Calculated properties

1. NbSi4Ti (space group F222): GGA-PBEsol mean atomic volume 14.1 A^3/atom
2. FePtSb2Ti2 (space group I-42d): r²SCAN mean atomic volume 18.3 A^3/atom
3. CuFeSb2Te2 (space group Pmc21): r²SCAN (remark: not the ground state) mean atomic volume 29.0 A^3/atom
4. Cs2PbSn2Te4 (space group C2/m): SevenNet-l3i5 (machine-learned potential) mean atomic volume 41.9 A^3/atom
5. F5KMnRb (space group Pmmm): LDA+U mean atomic volume 16.2 A^3/atom
6. ordered In0.5Al0.5Se (space group Cc): PET-OMAD-S (machine-learned potential) mean atomic volume 25.7 A^3/atom
7. CuScSe2 (space group P3m1): GGA-PBEsol mean atomic volume 20.2 A^3/atom
8. Mg5Zn7Ge6O24 (space group P1): r²SCAN mean atomic volume 13.3 A^3/atom
9. MgSe (space group I-43m): PET-MAD-S 1.6 (machine-learned potential) mean atomic volume 33.2 A^3/atom
10. Cs2Te3 (space group Cmc21): PET-OMAD-S+D3(BJ) (machine-learned potential) mean atomic volume 39.3 A^3/atom
11. CrRh5 (space group P-62m): GGA-PBEsol mean atomic volume 13.1 A^3/atom
12. CrF6MgRb (space group P312): HSE mean atomic volume 16.3 A^3/atom